[r2SCAN with HSE06 band edges] TmAgSe₂ (space group P2₁2₁2₁), v(Se), site at 0.23 0.58 0.73, multiplicity 4, Wyckoff letter a (remark: further charges may be stable; 4f levels left out): (0/+2) level relative to the valence band maximum = 0.58 eV, (0/+2) level's depth below the conduction band minimum = 1.47 eV
[r2SCAN+rVV10] Pd(AsF₆)₂ (space group P1̄): layer thickness between outermost atomic planes = 7.04 Å, repeat distance per layer in the bulk = 8.00 Å, shortest interlayer contact distance d_min = 2.85 Å
[DFT-r2SCAN] SrAg₂GeF₈ (001) (space group P2/m), terminated by a half layer of Ag, with F beneath, from the bulk band edges: EA = 3.00 eV
[DFT-HSE06] monoclinic Ga₂Se₃, Mg(Ga), site at 0 0.09 0, multiplicity 4, Wyckoff letter a (remark: further charges may be stable): (-1/0) level relative to the valence band maximum = 0.32 eV, (-1/0) level's depth below the conduction band minimum = 1.79 eV
[r2SCAN+rVV10] C₄H₁₄CdCl₄N₂ (001) (space group P2₁/c), terminated by H (out of HCl), with Cl (out of HCl) and H beneath, from the bulk band edges: EA = 3.01 eV
[DFT-HSE06] Sr₂TmSbO₆ (001) (space group P2₁/c), terminated by 2 O, with TmSb beneath, from the bulk band edges (remark: 4f levels left out): EA = 0.93 eV
[r2SCAN+rVV10 with HSE06 band edges] Te₄O₉ (space group R3̄), Cl(O), Wyckoff position 18f (0.03, 0.18, 0.9): (-1/+1) level relative to the valence band maximum = 2.56 eV, (-1/+1) level's depth below the conduction band minimum = 1.01 eV
[DFT-r2SCAN] Ga₇BN₈ (space group Cm), neutral v(N), 4b position, fractional coordinates (0.08, 0.28, 0.53), nitrogen-rich conditions: unrelaxed defect formation energy = 4.56 eV, total magnetic moment change ΔM = 1 μ_B